Computed values

cubic NaTaO3 (Pm-3m, no. 221) by DFT (LDA) (remark: doubtful) → directionally averaged hole effective mass (harmonic mean) 1.611 m_0
CsPbClBr2 (P4/mmm, no. 123) by DFT-PBE → directionally averaged hole effective mass (harmonic mean) 0.187 m_0, Voigt–Reuss–Hill shear modulus 8.50 GPa, isotropic Young's modulus in the Voigt–Reuss–Hill (VRH) scheme 22.30 GPa, C11 44.05 GPa, C12 6.65 GPa, C13 7.35 GPa
HfGeSi2O8 (Imm2, no. 44) by DFT-PBE → directionally averaged hole effective mass (harmonic mean) 1.616 m_0
K3InF6 (Fm-3m) by DFT-PBEsol (remark: doubtful) → directionally averaged hole effective mass (harmonic mean) 2.017 m_0
Sn4S2SeTe (Pm, no. 6), +1% (100) biaxial strain, out-of-plane dimension fixed by GLLB-SC → directionally averaged hole effective mass (harmonic mean) 0.477 m_0
ScHf2TaO8 (I-4, no. 82), +3% (001) biaxial strain, out-of-plane dimension fixed by rSCAN (remark: doubtful) → directionally averaged hole effective mass (harmonic mean) 1.793 m_0
AlBN2 (P3m1, no. 156) by DFT-PBEsol → directionally averaged hole effective mass (harmonic mean) 0.838 m_0
BaSrZr2O6 (Amm2, no. 38), +1.12% [100]/[010] shear strain by DFT-PBEsol (remark: doubtful) → directionally averaged hole effective mass (harmonic mean) 1.273 m_0
ordered Sn0.5Si4.5C (P3, no. 143), +2% (0001) biaxial strain, out-of-plane dimension fixed by DFT-PBE → directionally averaged hole effective mass (harmonic mean) 0.333 m_0, ΔE vs. the undeformed cell 11.56 meV/atom, mean in-plane stress (negative in compression) 5.147 GPa
CuPt-ordered InGaP2 (R3m) by revPBE → directionally averaged hole effective mass (harmonic mean) 0.188 m_0
ordered Hf0.75Ti0.25O2 (Cmmm, no. 65) by SCAN (remark: doubtful) → directionally averaged hole effective mass (harmonic mean) 0.691 m_0
ordered Ge0.5Si2.5N4 (R-3m, no. 166), under 12 GPa pressure by DFT (r2SCAN) (remark: doubtful) → directionally averaged hole effective mass (harmonic mean) 1.056 m_0